Computed values

hydroxylated monoclinic HfO2(001), with 7.6 bridging OH per nm², reaction O-H* + (O)2Zr(NMe2)2* → (O)3Zr(NMe2)* + HNMe2 (later ligand exchange; following O-H* + Zr(NMe2)4 → O-Zr(NMe2)3* + HNMe2 and then O-H* + O-Zr(NMe2)3* → (O)2Zr(NMe2)2* + HNMe2; the grafted Zr is bonded to three O of the surface), 1.06 nm² cell
functional: r2SCAN+rVV10
remark: charges from the smooth valence density
transition-state Bader charge of the reacting hafnium atom: 2.61 e
transition-state Bader charge of the reacting oxygen atom: -1.33 e
transition-state Bader charge of the reacting hydrogen atom: 0.60 e
transition-state Bader charge of the reacting zirconium atom: 2.54 e
transition-state Bader charge of the reacting nitrogen atom: -1.29 e